First-principles data

crystal	symmetry	system	method	remark	result
NaRuO2	R-3m	-4.5% uniaxial strain along [0001]	PET-OMat-S+D3(BJ) (machine-learned potential)	-	ΔE vs. the undeformed cell 9.086 meV/atom; uniaxial tensile stress (negative in compression) -5.966 GPa
CN4Ti5	R-3m, no. 166	under biaxial strain of -3% in the (11-20) plane	GFN1-xTB (tight binding)	-	ΔE vs. the undeformed cell 22.15 meV/atom; avg. in-plane stress (+ = tension) -13.04 GPa
AgCo3	Pmmm, no. 47	under biaxial strain of -1.5% in the (001) plane	PET-OMat-S (machine-learned potential)	-	ΔE vs. the undeformed cell 3.952 meV/atom; avg. in-plane stress (+ = tension) -3.279 GPa
Ag2CaGeO4	I-42m, no. 121	+2.4% [100] uniaxial strain, lateral dimensions fixed	DFT (LDA)	-	ΔE vs. the undeformed cell 3.386 meV/atom; uniaxial tensile stress (negative in compression) 3.066 GPa
HfN4Ti2Zr	Cmmm, no. 65	under biaxial strain of +4.5% in the (001) plane	PET-OMAD-S (machine-learned potential)	-	ΔE vs. the undeformed cell 59.97 meV/atom; avg. in-plane stress (+ = tension) 19.03 GPa
AlN	-	under biaxial strain of -1% in the (0001) plane	DFT (LDA)	-	ΔE vs. the undeformed cell 3.044 meV/atom; avg. in-plane stress (+ = tension) -4.883 GPa
stannite Cu2CdSnSe4	I-42m	+1% uniaxial strain along [110]	DFT-r2SCAN	-	ΔE vs. the undeformed cell 0.449 meV/atom; uniaxial tensile stress (negative in compression) 0.634 GPa
Ba2O9SrTi3	Amm2, no. 38	under biaxial strain of -0.8% in the (001) plane	rigid-ion Morse (force field)	doubtful	ΔE vs. the undeformed cell 1.769 meV/atom; avg. in-plane stress (+ = tension) -2.861 GPa